Simulation summary

According to DFT-PBEsol, the (0 1 0) surface of NiPdCoFe3 (Amm2, No. 38) (7.1 Å thick) (remark: doubtful: it includes the strain energy of another functional's geometry) has a surface energy σ of 2.69 J/m^2. At the DFT-r2SCAN level, the (0 0 1) surface of periclase (magnesium oxide) (6.3 Å thick) shows a surface energy σ of 1.10 J/m^2. When the (001) surface of MgO (Fm-3m) is measured, the surface energy is 1.2 J/m² (rock-salt, (001) face).